{"formula": "monoclinic ScSnO2", "sg": "#12", "xc": "PBEsol", "mean density of states in a window of roughly ±0.4 eV centred on EF [states/eV per atom]": 0.118}
{"formula": "orthorhombic SrNi2Si2N", "sg": "#69", "xc": "PBEsol", "mean density of states in a window of roughly ±0.4 eV centred on EF [states/eV per atom]": 0.351}
{"formula": "PdAgSn4", "sg": "P4/mmm", "xc": "r2SCAN", "mean density of states in a window of roughly ±0.4 eV centred on EF [states/eV per atom]": 0.422}
{"formula": "Ta3Ga4", "sg": "Immm", "xc": "r2SCAN", "mean density of states in a window of roughly ±0.4 eV centred on EF [states/eV per atom]": 0.431, "frequency of the highest optical mode at Γ in the computed cell [cm^-1]": 279.9}
{"formula": "rhombohedral Cu3C", "sg": "#167", "xc": "r2SCAN", "mean density of states in a window of roughly ±0.4 eV centred on EF [states/eV per atom]": 0.479}
{"formula": "hexagonal CoNiAs", "sg": "#189", "xc": "HSE12s", "remark": "doubtful: the run may have ended in a false, metastable or unconverged electronic or spin state", "mean density of states in a window of roughly ±0.4 eV centred on EF [states/eV per atom]": 0.261}
{"formula": "monoclinic Zr3TiSe2Te6", "sg": "#10", "case": "+2% equibiaxial strain in (001), other strain components zero", "xc": "rVV10", "mean density of states in a window of roughly ±0.4 eV centred on EF [states/eV per atom]": 0.400, "total energy per atom referenced to zero strain [meV/atom]": 5.387, "half-trace of the in-plane stress tensor (compression negative) [GPa]": 1.408}
{"formula": "orthorhombic PdPt3Ag4", "sg": "#21", "xc": "HISS", "mean density of states in a window of roughly ±0.4 eV centred on EF [states/eV per atom]": 0.372, "mixing enthalpy with respect to I41/amd PdAg and I41/amd PtAg [meV/atom]": -1.736}
{"formula": "triclinic Ta4Co7Rh", "sg": "#2", "xc": "r2SCAN", "mean density of states in a window of roughly ±0.4 eV centred on EF [states/eV per atom]": 0.765, "arithmetic mean of the Voigt and Reuss shear moduli [GPa]": 103.3, "VRH Young's modulus [GPa]": 273.4, "frequency of the highest optical mode at Γ in the computed cell [cm^-1]": 267.2, "mixing enthalpy with respect to C2/m TaRh2 and C2/m TaCo2 [meV/atom]": 63.08, "Voigt-Reuss-Hill Poisson ratio ν_VRH": 0.322}
{"formula": "orthorhombic SrCaRh4Sn4", "sg": "#65", "xc": "r2SCAN+rVV10", "mean density of states in a window of roughly ±0.4 eV centred on EF [states/eV per atom]": 0.412, "mixing enthalpy with respect to I4/mmm SrRh2Sn2 and I4/mmm CaRh2Sn2 [meV/atom]": 1.849}
{"formula": "Sr4Mn4SnGe3", "sg": "I4mm", "xc": "HSE06", "remark": "not the ground state", "mean density of states in a window of roughly ±0.4 eV centred on EF [states/eV per atom]": 0.255, "spin polarization ratio near the Fermi energy [%]": -33.79, "largest on-site spin moment [μB]": 4.554}
{"formula": "Rh3Cu6In2Sn", "sg": "C2/m", "xc": "LDA", "mean density of states in a window of roughly ±0.4 eV centred on EF [states/eV per atom]": 0.312}
{"formula": "L10 PdZn", "sg": "#123", "xc": "vdW-DF3-opt1", "mean density of states in a window of roughly ±0.4 eV centred on EF [states/eV per atom]": 0.321}
{"formula": "monoclinic Zr2PSeS", "sg": "#10", "xc": "rVV10", "mean density of states in a window of roughly ±0.4 eV centred on EF [states/eV per atom]": 0.339, "arithmetic mean of the Voigt and Reuss shear moduli [GPa]": 29.52, "VRH Young's modulus [GPa]": 74.33, "frequency of the highest optical mode at Γ in the computed cell [cm^-1]": 364.4, "mixing enthalpy with respect to R-3m Zr2PS2 and R-3m Zr2PSe2 [meV/atom]": 0.382, "Voigt-Reuss-Hill Poisson ratio ν_VRH": 0.259}
{"formula": "Bi4Se3", "sg": "R-3m", "case": "on the lattice of Sb4Se3", "xc": "rMS-RPBEl", "mean density of states in a window of roughly ±0.4 eV centred on EF [states/eV per atom]": 0.175}
{"formula": "monoclinic Ca2HfZrSb3P", "sg": "#6", "xc": "r2SCAN", "mean density of states in a window of roughly ±0.4 eV centred on EF [states/eV per atom]": 0.215, "frequency of the highest optical mode at Γ in the computed cell [cm^-1]": 249.8, "mixing enthalpy with respect to P2/m Ca2HfZrSb4 and P2/m Ca2HfZrP4 [meV/atom]": 37.25}